| formula | system | theory | remark | s-like net spin within the atom's PAW radius [electrons] | p contribution to the atom's net spin in its projector augmented-wave (PAW) sphere [electrons] | local d spin magnetization in the PAW sphere [electrons] |
|---|---|---|---|---|---|---|
| InGaZnO4 in the amorphous state | In atom (neighbours O at 2.10, 2.13, 2.16, 2.17 and 2.47 Å; nearest metal Ga at 2.96 Å; 2.15 Å from the defect) with the most spin in its sphere at an O vacancy with one H 2.9 Å away (charge 0; as H on metal; the missing O was bonded to 3 In and 1 Ga; the metals nearest to the vacant site are In at 1.8 Å, In at 2.2 Å, Ga at 2.2 Å, In at 3.4 Å and In at 3.6 Å) | HSE06 on r²SCAN geometries | a learned potential made the glass; it may ionize in a larger cell; this form is never the stable one in HSE06 | 0.070 | 0.045 | 0.012 |